Computed values

W₂Mo(001) surface in No. 63, slab thickness = 11.1 Å
functional: DFT-LDA
remark: doubtful: it includes the strain energy of another functional's geometry
γ_surf: 3.70 J/m^2

TiMnPd14 in P4/mmm, neutral C interstitial, 32-atom cell
functional: DFT (PBEsol)
remark: doubtful
total spin magnetic moment of the cell: 8.752 Bohr magnetons